{"formula": "α-Al2O3", "sg": "R-3c", "case": "Ca on Al's site next to Zr on Al's site, charge +1, spin 1/2, about C1 symmetry, nucleus: Al with 6 O at 1.85 to 1.98 Å, 1.87 Å from the atom with the most spin", "xc": "PBEsol on HSE06 geometries", "remark": "the sign means little, as η is near 1", "²⁷Al nuclear quadrupole coupling constant (NQCC) [MHz]": 1.43}
{"formula": "w-AlN", "case": "Hg on the Al site, charge +1, spin 1, about Cs symmetry, nucleus: Al with 4 N at 1.87 to 1.89 Å, 1.89 Å from the atom with the most spin, mean of 2 alike", "xc": "PBEsol on HSE06 geometries", "remark": "the sign means little, as η is near 1", "²⁷Al nuclear quadrupole coupling constant (NQCC) [MHz]": 2.99}